Calculated properties

| compound | space group | case | theory | remark | ΔEf [eV per atom] |
|---|---|---|---|---|---|
| 1T-PtSe2 | P-3m1 | - | DFT (PBE) | doubtful: it includes the strain energy of another functional's geometry | -0.4 |
| dicalcium nitride | R-3m, #166 | - | MACE-MPA-0 (machine-learned potential) | - | -0.8 |
| HfSi2N4 | I-42d, #122 | - | r2SCAN meta-GGA | doubtful: it includes the strain energy of another functional's geometry | -1.3 |
| PdNiGe | Pmn21 | - | DFT (PBEsol) | - | -0.4 |
| ScPO4 | I-4 | - | DFT (PBEsol) | doubtful: it includes the strain energy of another functional's geometry | -2.9 |
| Nb2WMo2 | R-3m, #166 | - | r²SCAN+rVV10 | doubtful: it includes the strain energy of another functional's geometry | -0.1 |
| BeSnAs2 | R3m, #160 | - | SCAN | doubtful: it includes the strain energy of another functional's geometry | -0.1 |
| ordered Sn0.1875Ge0.5625Si0.25 | P3m1, #156 | - | PBE+D3(BJ) | - | 0.1 |
| Bi2TaNbO8 | Pm | - | DFT-LDA | doubtful: it includes the strain energy of another functional's geometry | -2.4 |
| TaNbCTe | Imm2 | - | PET-MAD-S 1.6 (machine-learned potential) | - | -0.1 |
| Sb3GaSe2S2Te2 | Cm, #8 | - | SevenNet-0 (machine-learned potential) | doubtful: it includes the strain energy of another functional's geometry | -0.2 |
| In3Al3Sb2P2As2 | Cm | - | MACE-MPA-0+D3(BJ) (machine-learned potential) | - | -0.2 |
| K3NaBa2Sn2O8 | P1, #1 | - | PBE+D3(BJ) | - | -1.9 |
| Mg2Zn2S3Se | P3m1 | - | SevenNet-l3i5 (machine-learned potential) | - | -1.1 |
| LaCuAl3 | I4mm, #107 | - | DFT (PBE) | - | -0.5 |
| NaLiTaNbO6 | R3, #146 | - | MACE-MPA-0+D3(BJ) (machine-learned potential) | - | -2.8 |
| Nb3Au | Pm-3n | - | DFT (PBE) | - | -0.1 |
| Th2Zn | I4/mcm, #140 | - | DFT (PBEsol) | - | -0.1 |
| GaBAsSb | R3m, #160 | - | DFT (PBEsol) | - | 0.1 |
| Zn4Hg4S4TeSe3 | P3m1, #156 | - | r2SCAN meta-GGA | doubtful: it includes the strain energy of another functional's geometry | -0.5 |
| Ti7CrCN3 | C2, #5 | - | SCAN | doubtful: it includes the strain energy of another functional's geometry | -1.1 |
| W2MoS3Se3 | Cm, #8 | nanosheet, 1 layer | vdW-DF2 | - | -0.6 |
| TiNbC2 | R-3m, #166 | - | DFT (PBE) | doubtful: it includes the strain energy of another functional's geometry | -0.8 |
| ZrTiNO | R3m | - | rSCAN | doubtful: it includes the strain energy of another functional's geometry | -2.3 |